oxygen vacancy after addition of 2 F in the near-interface region of Al2O3 (amorphous) on In2O3(001) (bixbyite), 2.4 Å into the bixbyite In2O3 from interface 1
functional: HSE
remark: one site in one model; not checked against measurements
binding energy (positive if bound) relative to 2 separate atoms of interstitial F 7.2 Å into the bixbyite In2O3 (Fermi level at the VBM of bixbyite In2O3): 3.94 eV
binding energy (positive if bound) relative to 2 separate atoms of interstitial F 7.2 Å into the bixbyite In2O3 (Fermi level at mid-gap of bixbyite In2O3): 3.94 eV